tetragonal Ni2LuB2C [I4/mmm, No. 139] / DFT-PBEsol / density of states within about 0.2 eV of the Fermi level: 0.506 states/eV per atom